Computed values

NH-decorated oxygen vacancy close to the a-SiO₂/a-InGaZnO₄ interface in model 2, 0.5 Å from interface 1 on the amorphous InGaZnO₄ side by hybrid DFT (HSE06) (remark: one site in one model; the passivant doesn't stay bonded at the defect; this method missed its lab check) → A_iso(14N) of the atom with the highest spin population, q = +5 42.3 MHz
amorphous 1:1:2 indium-gallium-zinc oxide, O atom (neighbours Zn at 2.15 Å (which has 4 O), In at 2.15 Å (6 O), In at 2.17 Å (6 O), In at 2.18 Å (4 O); 3.43 Å from the defect) at an O vacancy holding one H (charge 0; as H on metal; the missing O was bonded to 3 In and 1 Zn; nearest metals Zn at 1.9 Å, In at 2.0 Å, In at 2.3 Å, In at 2.6 Å and Zn at 3.7 Å) by HSE06 on r²SCAN geometries (remark: a learned potential made the glass; it may ionize in a larger cell; this form is never the stable one in HSE06) → site-projected s spin magnetisation (PAW sphere) 0.008 electrons, p-projected spin density integrated over the atomic PAW sphere 0.053 electrons
gaseous BiF5, name: bismuth pentafluoride by G0W0@ωB97X-D3(BJ)//ωB97X-D3(BJ) → ionization energy of occupied level 1, counted from the highest, degenerate levels grouped 15.5 eV
AuAl2 (space group Fm-3m), Ir migration by the vacancy mechanism, on Al's site, paired with a vacancy of Al, rich limits set by the pure elements or spontaneous vacancies, ignoring other compounds by DFT (r2SCAN) (remark: this method missed its lab check; diffusion in real samples may be far faster) → Ea for diffusion, equilibrium cv, Au-rich 1.88 eV, Ea for diffusion, equilibrium cv, Al-rich 2.60 eV
Al₈SbAs₇ (space group F4̄3m, No. 216), ruthenium interstitial, chemically ordered alloy by hybrid DFT (HSE06) (remark: a lower state may be missing; this method missed its lab check on levels) → FWHM at room temperature of the luminescence from electron capture by a centre of charge +1 0.22 eV
polar orthorhombic (Pca21) HfO₂ with Sc on 3.12% of the cation sites and V on 3.12% of the cation sites, unstressed, one Hf₃₀ScVO₆₄ SQS, uniform polarization inversion, SA-type oxygen displacement across the cation planes, Pbcm structure on the path by HSE06 on r²SCAN+rVV10 geometries → calculated bandgap energy (at the transition state) 3.1 eV
hydroxylated monoclinic HfO2(001), with 7.6 bridging OH per nm², reaction O-H* + SiH(NMe2)3 → O-SiH(NMe2)2* + HNMe2 (first ligand exchange), 1.06 nm² cell by HSE06-D3(BJ)//r²SCAN+rVV10 (remark: r2SCAN+rVV10 missed its lab check on barriers) → energy barrier relative to the adsorbed reactants 0.22 eV, energy of the transition state with respect to the infinitely separated reactants -1.02 eV, reverse barrier from the adsorbed products 0.20 eV
amorphous In-Ga-Zn oxide (In:Ga:Zn = 3:2:1), O atom (bonded to 2 In, 1 Ga and 1 Zn; 2.52 Å from the defect) at an O vacancy (charge 0; the missing O was bonded to 1 In, 2 Ga and 1 Zn; nearest metals Ga at 1.8 Å, In at 1.8 Å, Zn at 2.5 Å, Ga at 2.5 Å and Ga at 3.5 Å) by HSE06 on r²SCAN geometries (remark: such values missed their lab check; a learned potential made the glass) → C_Q(¹⁷O) 2.05 MHz
Pca2_1 ZrO₂(111) ferroelectric capacitor with Ag(111) electrodes under short-circuit boundary conditions, 6 cation layers thick, fcc Ag strained to match the film, abrupt interfaces, single domain, polarization referenced to cubic fluorite by PBEsol with a finer k-mesh on r²SCAN+rVV10 geometries (remark: the same calculation in HSE06 missed its lab check; the electrode is strained by up to 6.2%) → n-type Schottky barrier with polarisation pointing away from the interface 1.43 eV, electron SBH at the interface on the head side of the polarization vector 0.96 eV, hole Schottky barrier height with polarization pointing away from the interface 2.41 eV, EF − EV at the interface that the polarisation points towards 2.89 eV
hydroxylated rutile-phase SnO₂(110) bearing 4.7 terminal and 4.7 bridging OH groups per nm², reaction O-H* + Sn(OMe)4 → O-Sn(OMe)3* + MeOH (first ligand exchange), A = 1.29 nm² per surface cell by transition-state theory on r²SCAN+rVV10 (remark: this method missed its lab check on barriers; a barrierless path may exist; a lower path may exist; other bonds change too; sensitive to the slab's thickness; the products lie above the transition state) → log10 k_ads→TS (k in s⁻¹) at 100 °C 5.8, log10 k_ads→TS (k in s⁻¹) at 200 °C 7.3, log10 k_ads→TS (k in s⁻¹) at 300 °C 8.3, log10 k_ads→TS (k in s⁻¹) at 400 °C 9.0
planar-constrained hexagonal h-AlN with 16.7% of the cations replaced by Mg and 16.7% by Ge, zero stress, one Al₃₂Mg₈Ge₈N₄₈ special quasirandom structure (SQS) by r²SCAN+rVV10 → effective coordination of N atoms 4.5, average bond length of N 1.959 Å
amorphous Ga-Zn oxide (Ga:Zn = 1:2), O atom (bonded to 1 Ga and 3 Zn at 1.87 to 2.05 Å), defect-free, quenched sample 5 by DFT (r2SCAN) (remark: such values missed their lab check; a learned potential made the glass) → C_Q(¹⁷O) -3.12 MHz, EFG tensor asymmetry 0.48
reaction Al(CH3CH(CH2)CH3)(EtCp)* → Al(CH3CH(CH2)CH3)* + (EtCp)* on Al-terminated Ni2Al3(10-11) by rev-vdW-DF2 (remark: this method missed its lab check; an adsorbate's ring lies on the surface, and has nearly left its metal; no saddle, as the path falls straight to the products) → Ea along the proposed path (from the adsorbed reactant) 0.16 eV
Pd at the Σ13 (431)[1̄11] STGB in fcc Cu, solute at the Cu site with the most free volume, 1 atom per 0.98 nm² by DFT (r2SCAN) (remark: this method missed its lab check) → E_seg vs. substitutional solute in bulk Cu (E_seg < 0: segregation favored) -0.33 eV
θ-aluminum oxide (space group C2/m, No. 12), defect pair of oxygen-site fluorine and aluminum-site magnesium, charge +1, spin 1/2, on the O site with 3 Al at a mean 1.83 Å and the Al site with 6 O at a mean 1.93 Å, about C1 symmetry, nucleus: O with 3 Al at 1.77 to 1.87 Å, 2.63 Å from the atom with the most spin by hybrid DFT (HSE06) (remark: HSE06, which gave the structure, may spread the hole too far) → principal component of A(¹⁷O) with the smallest absolute value -0.06 MHz, intermediate-magnitude principal value of the ¹⁷O hyperfine tensor 0.11 MHz, ¹⁷O A-tensor eigenvalue of largest magnitude -31.3 MHz, core correction A1c to the ¹⁷O Fermi-contact hyperfine coupling 8.38 MHz
magnesium oxide, magnesium-site copper, charge +1, spin 1, about Oh symmetry, nucleus: O with 1 Cu at 2.03 Å and 5 Mg at 2.11 to 2.21 Å, 2.03 Å from the atom with the most spin, mean of 6 alike by hybrid DFT (HSE06) → p-projected spin magnetization within the atom's PAW sphere 0.132 electrons
the reaction Mo(C6H6)2* → Mo(C6H6)* + C6H6* on Si-terminated tetragonal MoSi2(112) precovered with 6.1 Cl per nm², 1.65 nm² cell by harmonic transition-state theory on r²SCAN+rVV10//rev-vdW-DF2 (remark: the same calculation in rev-vdW-DF2 missed its lab check on clean surfaces' barriers; the surface itself rearranges; includes a transfer of charge that depends on the cell, and is probably overstated; the barrier may be too high, as the path starts above the reactants' lowest state; the layer rearranges into a higher form than its reference, and a lower one may exist; the search may have missed a lower arrangement of the layer; may include a further rebuilding of the surface; only an estimate, as no saddle converged; may be too fast, as any rise to the separated fragments isn't counted) → log10(kf/s⁻¹) at 200 °C -13.2, log10(kf/s⁻¹) at 300 °C -8.7, log10(kf/s⁻¹) at 400 °C -5.5
Cl elimination from adsorbed SiCl₄ to adsorbed SiCl₃ on Si-terminated IrSi(011) (lattice axes b < a < c) carrying 10.2 P/nm², in-plane cell area 1.57 nm² by rev-vdW-DF2 (remark: this method missed its lab check on clean surfaces' barriers; the surface itself rearranges; the layer rearranges into a higher form than its reference, and a lower one may exist; an adsorbed state may be short-lived; DFT didn't follow the whole path) → Ea,rev (from separately adsorbed products) 0.51 eV
gaseous CrO2F, name: fluorodioxochromium by G0W0@ωB97X-D3(BJ)//ωB97X-D3(BJ) (remark: not checked against measurements) → ionization energy of occupied level 1, counted from the highest, degenerate levels grouped 11.5 eV, ionization energy of occupied level 2, counted from the highest, degenerate levels grouped 12.6 eV, ionization energy of occupied level 3, counted from the highest, degenerate levels grouped 13.7 eV, ionization energy of occupied level 4, counted from the highest, degenerate levels grouped 14.0 eV, ionization energy of occupied level 5, counted from the highest, degenerate levels grouped 14.0 eV, ionization energy of occupied level 6, counted from the highest, degenerate levels grouped 14.6 eV
gaseous CrO2Et2, name: diethyldioxochromium by ωB97X-D3(BJ) → ZPE 3.743 eV
HZO (space group Pc, No. 7), defect pair of zirconium-site lanthanum and an oxygen vacancy, polar orthorhombic phase, Hf and Zr in alternate (001) planes, charge 0, spin 1/2, on the O site with 1 Hf and 2 Zr at a mean 2.11 Å, about C1 symmetry, nucleus: La with 7 O at 2.30 to 2.81 Å, part of the defect, 3.71 Å from the atom with the most spin by hybrid DFT (HSE06) (remark: the isotropic part lacks core polarization) → ¹³⁹La Fermi contact hyperfine coupling 377 MHz, anisotropic ¹³⁹La hyperfine coupling constant b (A∥ = a + 2b) 42.9 MHz
Si₃Ge (space group P-4m2) in which Cd replaces 6.25% of the Ge atoms (7.5×10²⁰ cm⁻³), ordered alloy, periodic dopants in charge state q = 0, undoped lattice parameters from r2SCAN, w/o SOC by TASK on r²SCAN geometries (remark: not checked against measurements; its carriers are neither clearly free nor bound) → host-core-aligned shift of the conduction band minimum (CBM) with doping 0.100 eV, conduction-band-edge spectral weight after doping 95 %, Cd share of the CB edge 2.6 %
first intermediate in the aqueous oxidation of the Ge-Ge bond of Ge(OH)2F-GeH3 (a cluster model of germanium) by peracetic acid, 3 further explicit waters, etchant at 1 mol/L, multistep oxidation; at this point: adduct by ωB97M-V/SMD//B3LYP-D4 → Ge-Ge WBO (bond to leaving group) 0.91, intrinsic atomic orbital (IAO) charge on the Ge center 1.35 e, q_IAO(leaving Ge) 0.29 e
α-cristobalite SiO2(101) with 4.9 single silanols per nm², reaction O-SiH2Me* + H2O → O-SiHMe(OH)* + H2 (co-reactant's ligand exchange; following O-H* + SiH3Me → O-SiH2Me* + H2; the grafted Si is bonded to one O of the surface), 1.63 nm² cell by transition-state theory on r²SCAN+rVV10 (remark: this method missed its lab check on barriers) → log10(r/s⁻¹) per free site from the gas at 1 Torr and 100 °C -6.6, log10(r/s⁻¹) per free site from the gas at 1 Torr and 200 °C -5.2, log10(r/s⁻¹) per free site from the gas at 1 Torr and 300 °C -4.4, log10(r/s⁻¹) per free site from the gas at 1 Torr and 400 °C -3.8, log10 surface reaction rate constant (s⁻¹, from the adsorbed state, 100 °C) -5.0, log10 surface reaction rate constant (s⁻¹, from the adsorbed state, 200 °C) -1.8